Simulation summary

Ag2 As1 Ba2 P1 (space group P$\bar{6}$m2), p-type transport; HSE06 + spin-orbit coupling; highest power factor normalised by the relaxation time at 300 K 4.5 ×10¹⁰ W/(m K² s); highest power factor normalised by the relaxation time at 600 K 14 ×10¹⁰ W/(m K² s); highest power factor normalised by the relaxation time at 900 K 24 ×10¹⁰ W/(m K² s)
monoclinic MoO$_2$; DFT-r2SCAN; Tc with μ* = 0.10 0.00 K; Tc with μ* = 0.16 0.00 K
Cd1 In1 Sb1 Se1 (space group R3m), p-type transport; r2SCAN + spin-orbit coupling (remark: The undoped crystal's own electrons and holes change the coefficient by 10 μV/K or more up to 10¹⁸ per cm³ at 300 K, up to 10¹⁹ at 600 K and up to 10²⁰ at 900 K, and the second set's often at heavier doping and lower temperature too. Those values, of which some even have their sign reversed, hang on the gap, and on giving electrons and holes the same relaxation time. r2SCAN usually makes a gap too narrow. HSE06 gives these bands a gap of 0.18 eV); highest power factor normalised by the relaxation time at 300 K 3.2 ×10¹⁰ W/(m K² s); highest power factor normalised by the relaxation time at 600 K 8.6 ×10¹⁰ W/(m K² s); highest power factor normalised by the relaxation time at 900 K 17 ×10¹⁰ W/(m K² s)
Ge1 Rh1 Te3 (space group R$\bar{3}$); r2SCAN+rVV10; one-dimensional rms displacement of Rh atoms at 0 K 0.036 Å; one-dimensional rms displacement of Ge atoms at 0 K 0.044 Å; one-dimensional rms displacement of Te atoms at 0 K 0.038 Å